Computed values

compound  space group  theory  result  expt.
TiAlN₂  P4/mmm, no. 123  r2SCAN meta-GGA  density 4.74 g cm⁻³; formation energy with respect to competing phases 267 meV atom⁻¹; energy of cohesion 5.98 eV atom⁻¹; DOS at EF 0.25 per eV per atom  -
beta-BaHfP₂O₈  -  r2SCAN meta-GGA  density 4.66 g cm⁻³; formation energy with respect to competing phases 8 meV atom⁻¹; energy of cohesion 6.25 eV atom⁻¹  -
AlBaNaH₆  Pnma, no. 62  r2SCAN meta-GGA  density 2.85 g cm⁻³; formation energy with respect to competing phases -2 meV atom⁻¹; energy of cohesion 2.71 eV atom⁻¹  -
Sc3AlO6  R-3  DFT (PBEsol)  density 3.93 g cm⁻³; formation energy with respect to competing phases -3 meV atom⁻¹  -
GaNaTe₂  R-3m, no. 166  r2SCAN+rVV10  density 5.33 g cm⁻³; energy of cohesion 2.84 eV atom⁻¹; DOS at EF 0.239 per eV per atom  -
Ca5Sb3  P63/mcm  r2SCAN+rVV10  density 3.85 g cm⁻³; formation energy with respect to competing phases 9 meV atom⁻¹; energy of cohesion 3.62 eV atom⁻¹; DOS at EF 0.09 per eV per atom  -
CuCdGaS3  Cm  r2SCAN+rVV10  density 4.64 g cm⁻³; formation energy with respect to competing phases 27 meV atom⁻¹; energy of cohesion 3.66 eV atom⁻¹  -
TaGaSr₂O₆  I4/m, no. 87  r2SCAN meta-GGA  density 7.07 g cm⁻³; formation energy with respect to competing phases -35 meV atom⁻¹; energy of cohesion 6.19 eV atom⁻¹  -
RbK2Ag3Sb2  R-3m  r2SCAN+rVV10  density 4.93 g cm⁻³; formation energy with respect to competing phases -14 meV atom⁻¹; energy of cohesion 2.63 eV atom⁻¹  -
Hf3Ni4As4  Immm  r2SCAN meta-GGA  density 10.84 g cm⁻³; formation energy with respect to competing phases 73 meV atom⁻¹; energy of cohesion 5.19 eV atom⁻¹; DOS at EF 0.40 per eV per atom  -
CrB-type SrSi  -  r2SCAN meta-GGA  density 3.47 g cm⁻³; formation energy with respect to competing phases -50 meV atom⁻¹; energy of cohesion 3.78 eV atom⁻¹; DOS at EF 0.28 per eV per atom  density = 3.49 g/cm³ (X-ray)
Ca₂O₂F₂  P-3m1, no. 164  r2SCAN+rVV10  density 3.08 g cm⁻³; formation energy with respect to competing phases 100 meV atom⁻¹; energy of cohesion 5.14 eV atom⁻¹  -
orthorhombic Bi₂S₃  -  r2SCAN+rVV10  density 6.81 g cm⁻³; formation energy with respect to competing phases -83 meV atom⁻¹; energy of cohesion 3.32 eV atom⁻¹  density = 6.78 g/cm³ (bismuthinite), cohesive energy = 2.89 eV per atom (heats of formation)
AgO  P4₂/mmc, no. 131  r2SCAN meta-GGA  density 7.08 g cm⁻³; formation energy with respect to competing phases -32 meV atom⁻¹; energy of cohesion 3.01 eV atom⁻¹; DOS at EF 0.42 per eV per atom  AgO (P21/c): density = 7.4 g/cm³ (pycnometer)
Ni₂CdTeO₆  R3, no. 146  r2SCAN+U  density 6.66 g cm⁻³; formation energy with respect to competing phases 8 meV atom⁻¹  -
C16 NiZr₂  -  r2SCAN meta-GGA  density 7.29 g cm⁻³; formation energy with respect to competing phases -1 meV atom⁻¹; energy of cohesion 5.65 eV atom⁻¹; DOS at EF 0.95 per eV per atom  density = 7.234 g/cm³ (single crystal, 293 K)
MnScGe  P-62m, no. 189  r2SCAN meta-GGA  density 5.53 g cm⁻³; formation energy with respect to competing phases -48 meV atom⁻¹; energy of cohesion 4.39 eV atom⁻¹; DOS at EF 0.61 per eV per atom  -
Al₂Sr₃N₄  Pnna, no. 52  r2SCAN meta-GGA  density 4.39 g cm⁻³; formation energy with respect to competing phases -31 meV atom⁻¹; energy of cohesion 4.74 eV atom⁻¹  Al2Sr3N4 (orthorhombic): density = 4.38 g/cm³ (single crystal, calculated from lattice parameters)
GaHg₂CuS₄  I-4, no. 82  r2SCAN meta-GGA  density 6.27 g cm⁻³; formation energy with respect to competing phases 18 meV atom⁻¹; energy of cohesion 2.88 eV atom⁻¹  -
GeSe  Cmcm, no. 63  r2SCAN+rVV10  density 4.79 g cm⁻³; formation energy with respect to competing phases 30 meV atom⁻¹; energy of cohesion 3.59 eV atom⁻¹; DOS at EF 0.07 per eV per atom  GeSe (Pnma): cohesive energy = 642 kJ/mol, or 3.33 eV per atom (heats of formation); GeSe (orthorhombic, Pnma): density = 5.52 g/cm³
TiMn6Al5  Immm  r2SCAN meta-GGA  density 4.98 g cm⁻³; formation energy with respect to competing phases 17 meV atom⁻¹; energy of cohesion 3.81 eV atom⁻¹; DOS at EF 0.47 per eV per atom  -
AlGa₂N₃  Cmc2₁, no. 36  r2SCAN meta-GGA  density 5.22 g cm⁻³; formation energy with respect to competing phases 1 meV atom⁻¹; energy of cohesion 4.92 eV atom⁻¹  -
CaGeTe₂  Pm, no. 6  r2SCAN+rVV10  density 5.01 g cm⁻³; formation energy with respect to competing phases 47 meV atom⁻¹; energy of cohesion 3.77 eV atom⁻¹  -
SnTa₅  Cmmm, no. 65  r2SCAN meta-GGA  density 15.38 g cm⁻³; formation energy with respect to competing phases 40 meV atom⁻¹; energy of cohesion 7.16 eV atom⁻¹; DOS at EF 0.56 per eV per atom  -
Cu₃K₃P₂  R-3m, no. 166  r2SCAN meta-GGA  density 3.32 g cm⁻³; formation energy with respect to competing phases -39 meV atom⁻¹; energy of cohesion 3.04 eV atom⁻¹  -
NaCuHfSe3  Pnma  r2SCAN meta-GGA  density 6.27 g cm⁻³; formation energy with respect to competing phases -21 meV atom⁻¹; energy of cohesion 4.40 eV atom⁻¹  -
Fe₂Ge₃  R-3c, no. 167  r2SCAN meta-GGA  density 7.04 g cm⁻³; formation energy with respect to competing phases 243 meV atom⁻¹; energy of cohesion 3.99 eV atom⁻¹; DOS at EF 0.70 per eV per atom  -
Ni₃Fe₇  C2/m, no. 12  r2SCAN meta-GGA  density 8.17 g cm⁻³; formation energy with respect to competing phases 39 meV atom⁻¹; energy of cohesion 4.70 eV atom⁻¹; DOS at EF 0.68 per eV per atom  -
cubic Li3Bi  Fm-3m  r2SCAN meta-GGA  density 5.07 g cm⁻³; energy of cohesion 2.38 eV atom⁻¹  density = 5.03 g/cm³ (cubic, X-ray)
CdAl₂O₇B₂  R32, no. 155  r2SCAN meta-GGA  density 3.25 g cm⁻³; formation energy with respect to competing phases 24 meV atom⁻¹; energy of cohesion 6.05 eV atom⁻¹  -
CaSO4·2H2O  C2/c  r2SCAN+rVV10  density 2.39 g cm⁻³; formation energy with respect to competing phases 2 meV atom⁻¹; energy of cohesion 4.40 eV atom⁻¹  density = 2310 kg/m³ (gypsum, X-ray density)
Al₂Ca₃O₆  C2/m, no. 12  r2SCAN meta-GGA  density 2.69 g cm⁻³; formation energy with respect to competing phases 225 meV atom⁻¹; energy of cohesion 5.84 eV atom⁻¹  Al2Ca3O6 (cubic, Pa-3): density = 3.04 g/cm³ (298 K)